{"formula": "baddeleyite-type hafnium dioxide", "case": "tin atom occupying a hafnium lattice site paired with a carbon atom occupying an oxygen lattice site, oxygen site having 3 hafnium neighbours, mean distance 2.08 Å, excess of spin-up over spin-down worth 1 μB at charge +1 and 2 μB at charge 0", "xc": "HSE06", "remark": "one charge is never the lowest (negative U); the spin is unsure; other motions may carry the capture; one vibration describes it poorly; the host also self-traps holes; from an extrapolated curve; such barriers missed their lab check, and real ones can be far lower", "Marcus barrier for valence-band hole capture by the 0 charge state [eV]": 0.00}
{"formula": "bixbyite indium sesquioxide", "sg": "Ia-3", "case": "erbium atom occupying an indium lattice site, indium site of C2 point symmetry, charge q = +2, scattering from mobile carriers omitted", "xc": "HSE06 (partly with r²SCAN force constants) + T-matrix and Boltzmann transport", "remark": "the same calculation in r2SCAN missed its lab check on dopants that give free carriers; the defect's scattering is probably a little low", "lattice heat conductivity for 1 × 10¹⁷ defects per cubic centimetre at 300 K [W/(m K)]": 12.8, "phonon thermal conductivity at 300 K and a defect density of 1 × 10¹⁸ cm⁻³ [W/(m K)]": 12.7, "lattice thermal conductivity at 300 K for a defect concentration of 1 × 10¹⁹ cm⁻³ [W/(m K)]": 12.5, "κ_latt(300 K) at a defect concentration of 1×10²⁰ cm⁻³ [W/(m K)]": 10.7, "lattice thermal conductivity at 300 K for a defect concentration of 1 × 10²¹ cm⁻³ [W/(m K)]": 6.47}
{"formula": "(101) facet of SiO₂ in the α-cristobalite phase capped with 4.9 OCH₃ per nm²", "case": "O atom (in CO; bonded to C) of reacted CO (turned into C2H3O (with CH3 from the slab, on O)), coverage = 0.61/nm2", "xc": "r²SCAN+rVV10", "remark": "other products may be lower", "bonded O–C distance [Å]": 1.20, "height above the topmost non-hydrogen atom of the adsorbate-free surface [Å]": 0.9}
{"formula": "wurtzite aluminium nitride", "sg": "P6₃mc", "case": "strontium atom occupying an aluminum lattice site, μ_tot(q = +1) = 2 μB, μ_tot(q = 0) = 1 μB", "xc": "HSE06", "remark": "the carrier changes its orbital on the way; from an extrapolated curve; such barriers missed their lab check, and real ones can be far lower", "hole capture barrier E_b (classical, CCD, initial charge state q = 0) [eV]": 0.00}
{"formula": "fcc Cu Σ5(001) twist GB with Mn solute", "case": "solute in place of Cu, solute density per area 1.56 nm⁻²", "xc": "r2SCAN", "shortest manganese-copper distance [Å]": 2.64, "Bader charge on the manganese solute [e]": 0.76, "solute-induced expansion normal to the boundary (relative to the clean boundary) [Å]": 0.05, "manganese solute magnetic moment [μ_B]": 4.08}
{"formula": "bare amorphous InGaZnO₄", "case": "one impact of a neutral 5 eV H atom, incidence along the normal, b = 1.69 Å to O at the top and b = 0.10 Å to In at depth 1.2 Å below the top, aimed 0.1 Å from the highest In atom, slab at 0 K, when the force on the projectile is greatest", "xc": "r2SCAN", "remark": "not checked against measurements; one trajectory, not a mean; a learned potential made the glass", "potential energy relative to the slab at rest and the projectile at infinity [eV]": 4.92}
{"formula": "Si₀.₅Ge₀.₅(100) bearing OH at the Si end and H at the Ge end of each dimer, zigzagging along the dimer row", "case": "band of the symmetric Hf-Cl stretch of Cl bonded to Hf (one mode per cell) at the reacting site after the step O-H* + HfCl4 → O-HfCl3* + HCl, simulation cell of 1.2 nm²", "xc": "PBEsol", "remark": "not checked against measurements; one random arrangement of the alloy; the product may have lower forms", "IR intensity per cell with the field normal to the surface [km/mol]": 2.0}
{"formula": "diamond cubic elemental silicon", "sg": "Fd-3m", "case": "substitutional cerium impurity", "xc": "HSE06", "remark": "not converged with the cell's size; a charge may not be stable; not checked against measurements", "E_rel (h⁺ capture at q = 0) [eV]": 0.18, "lower bound on the Huang–Rhys factor S for hole capture in charge state 0": 6.6, "classical activation energy for non-radiative capture of a hole by the defect with charge 0 [eV]": 0.25, "emission peak energy for radiative hole capture in charge state 0 [eV]": 0.43}
{"formula": "the reaction Co(CH2CHCH2)(CO)3* → Co(CO)3* + CH2CHCH2* on Co/Si-terminated CoSi(100) precovered with 15.4 H per nm²", "case": "1.56 nm² cell", "xc": "r²SCAN+rVV10//rev-vdW-DF2", "remark": "the same calculation in rev-vdW-DF2 missed its lab check on clean surfaces' barriers; DFT didn't follow the whole path; the slab's lower magnetic state isn't used", "TS energy vs. gas-phase reactant [eV]": -0.25, "change in apparent activation energy relative to the clean surface, both measured from the gas phase [eV]": 0.75}
{"formula": "CHCHCHC* + CH* formation from CHCHCHCHC* on the (210) plane of HfSi with a terminating Si layer (unit cell edges b < c < a)", "xc": "RPBE//rev-vdW-DF2", "remark": "the barrier may be too low, as DFT didn't follow the whole path", "intrinsic activation energy of the surface step, from the adsorbed reactant [eV]": 1.18}
{"formula": "aqueous protolytic equilibrium [Au(C₃H₃O₄)(H₂O)₃]²⁺ ⇄ [Au(C₃H₃O₄)(OH)(H₂O)₂]⁺ + H⁺", "case": "ligand, in any protonation state: malonate", "xc": "LC-ωPBE-D3(BJ)/SMD//B3LYP-D4 with no outer waters and a literature proton hydration energy", "remark": "the same calculation in ωB97M-V/SMD missed its lab check; the method's mean absolute error on like measurements is 4.1 log units", "pKa (25 °C)": -10.6}
{"formula": "CH₂CH(ads) → CH₂(ads) + CH(ads) on Al/Cu-terminated θ CuAl₂(101)", "xc": "harmonic transition-state theory on r²SCAN+rVV10//rev-vdW-DF2", "remark": "the same calculation in rev-vdW-DF2 missed its lab check on barriers; the barrier may be too low, as DFT didn't follow the whole path", "log₁₀ of the forward rate constant k_f (s⁻¹) at 200 °C": -1.1, "log₁₀ of the forward rate constant k_f (s⁻¹) at 300 °C": 1.3, "log₁₀ of the forward rate constant k_f (s⁻¹) at 400 °C": 3.0, "log10 of the backward rate constant in site⁻¹ s⁻¹ at 300 °C and unit coverages": 6.6}